DFT results

## A15 Nb$_3$Ga
G0W0 from r2SCAN results
lifetime of electrons at 2 eV by G0W0: 6.3 fs
inelastic mean free path of electrons at 2 eV by G0W0: 4.0 nm
inelastic mean free path of electrons at 5 eV by G0W0: 0.6 nm
lifetime of holes at 2 eV by G0W0: 3.9 fs
inelastic mean free path of holes at 2 eV by G0W0: 1.0 nm

## YPt$_2$B$_2$C (I4/mmm, #139)
G0W0 from r2SCAN results
lifetime of electrons at 2 eV by G0W0: 6.9 fs
inelastic mean free path of electrons at 2 eV by G0W0: 4.2 nm
inelastic mean free path of electrons at 5 eV by G0W0: 1.2 nm
lifetime of holes at 2 eV by G0W0: 12.0 fs
inelastic mean free path of holes at 2 eV by G0W0: 5.9 nm

## Sr4GaSn3 (Pmm2)
G0W0 from r2SCAN results
lifetime of electrons at 2 eV by G0W0: 5.4 fs
inelastic mean free path of electrons at 2 eV by G0W0: 2.5 nm
inelastic mean free path of electrons at 5 eV by G0W0: 0.7 nm
lifetime of holes at 2 eV by G0W0: 3.2 fs
inelastic mean free path of holes at 2 eV by G0W0: 1.2 nm

## L12 Ni$_3$Ge
G0W0 from r2SCAN results
lifetime of electrons at 2 eV by G0W0: 7.4 fs
inelastic mean free path of electrons at 2 eV by G0W0: 7.0 nm
inelastic mean free path of electrons at 5 eV by G0W0: 1.86 nm
lifetime of holes at 2 eV by G0W0: 2.2 fs
inelastic mean free path of holes at 2 eV by G0W0: 0.4 nm

## A15 Ti$_3$Hg (Pm$\bar{3}$n, #223), start: r²SCAN
G0W0 from r2SCAN results
lifetime of electrons at 2 eV by G0W0: 3.3 fs
inelastic mean free path of electrons at 2 eV by G0W0: 0.7 nm
lifetime of holes at 2 eV by G0W0: 2.3 fs
inelastic mean free path of holes at 2 eV by G0W0: 0.8 nm
inelastic mean free path of electrons at 5 eV by G0W0: 0.4 nm

## Bi$_3$Te$_2$S$_2$ (C2/m, #12)
G0W0 from r2SCAN results
lifetime of electrons at 2 eV by G0W0: 4.4 fs
inelastic mean free path of electrons at 2 eV by G0W0: 1.6 nm
inelastic mean free path of electrons at 5 eV by G0W0: 1.4 nm
lifetime of holes at 2 eV by G0W0: 13.4 fs
inelastic mean free path of holes at 2 eV by G0W0: 2.91 nm

## Y$_3$Ag intermetallic (Pnma, #62)
G0W0 from r2SCAN results
lifetime of electrons at 2 eV by G0W0: 2.95 fs
inelastic mean free path of electrons at 2 eV by G0W0: 0.5 nm
inelastic mean free path of electrons at 5 eV by G0W0: 0.2 nm
lifetime of holes at 2 eV by G0W0: 1.8 fs
inelastic mean free path of holes at 2 eV by G0W0: 0.5 nm

## TaGa$_3$ intermetallic (I4/mmm, #139)
G0W0 from r2SCAN results
lifetime of electrons at 2 eV by G0W0: 10.9 fs
inelastic mean free path of electrons at 2 eV by G0W0: 5.3 nm
inelastic mean free path of electrons at 5 eV by G0W0: 1.8 nm
lifetime of holes at 2 eV by G0W0: 13.9 fs
inelastic mean free path of holes at 2 eV by G0W0: 7.9 nm